| compound | space group | case | method | computed Kane energy E$_{P}$ of the lowest direct interband transition [eV] |
|---|---|---|---|---|
| RbLa$_{2}$CuS$_{6}$ | C2/m, monoclinic | gap: HSE06, wavelength: 589, thickness: 500 | r2SCAN+rVV10 | 0.05 |